First-principles data

formula; symmetry; system; functional; remark; electron effective mass [m_e]; measured
Zr3TiO8; P-43m; -; LDA; doubtful; 2.36; -
CdAs2; I4122; under biaxial strain of +1.6% in the (100) plane; HLE17; doubtful; 0.22; unstrained CdAs2 (I4122): electron mass 0.2 m_e
ordered In0.5Ga0.5N; Pmc21; -; r²SCAN; -; 0.10; -
KBaSb; F-43m; -; LDA; -; 0.23; -
SrZrTeO6; P312; -; mTASK; -; 0.84; -
Mg3Cd3S4Se2; P3m1; +3% biaxial strain in the (0001) plane, other dimensions held; PBEsol+D3; -; 0.16; -
Rb2ZnSnTe4; I-42m; -0.5% uniaxial deformation along [001]; HSE06; -; 0.36; -
MgMnMo2O8; P2; under biaxial strain of +1% in the (010) plane; r²SCAN; -; 1.55; -
ordered Mg0.5Zn0.5O; P3m1; -; rSCAN; -; 0.28; -
H4CuO2Cl2; Pmna; external pressure of 5 GPa; r²SCAN+rVV10; doubtful; 1.92; -
PbHg2S3; P3m1; at the lattice parameters of PbCd2S3; PBEsol; -; 0.15; -
Sr2Sc2O5; P4/mmm; -3% uniaxial strain along [100]; vdW-DF2; -; 0.77; -
Sb2S3; P21/m; -; SOGGA11; -; 0.19; -
Cu2Sc2Se2TeS; P1; -; r²SCAN; -; 0.52; -
C12H10Cl2CdN2O4; P-1; -; mBJ; -; 6.33; -
Lu2S3; R-3m; under biaxial strain of +2% in the (0001) plane; rev-vdW-DF2; -; 0.57; -
ZrSiC2; R3m; -; r²SCAN; doubtful; 0.90; -
B4P3As; Amm2; -; r²SCAN; doubtful; 0.30; -
C5H5I3GaN; P21/c; -; HSE06+D3(BJ); doubtful; 8.21; -
AgBiTe; C2/c; -; HSE06; -; 0.20; -
CdSiO3; P21/c; -2% uniaxial strain along [010]; HSEsol; -; 0.38; -
La2ScAlSe6; Fm-3m; -; PBEsol; -; 0.40; -
Pb4AtI7; Cm; -; optB86b-vdW; -; 0.31; -
SiSn; P3m1; -; PBEsol; -; 0.13; -
SrPbCr2O8; I-4m2; -; r²SCAN; -; 1.96; -
CS2; P42/mnm; external pressure of 6 GPa; HSE06+D3; -; 0.65; -
CsAlS2; C2/c; -2.25% [010] uniaxial strain, lateral dimensions fixed; LDA; -; 0.30; -
Pd4Te3SeBr8; Cm; -; rev-vdW-DF2; doubtful; 0.60; -
AsOF; Cc; at 2 GPa; rVV10; -; 0.71; -
Ba5Sb2OSe; P4/mmm; -; PBEsol+D3(BJ); -; 0.16; -
LiLaNiSi; F-43m; -; TASK; -; 0.62; -
In2Sc3Ga2N7; I4mm; -; r²SCAN; -; 0.32; -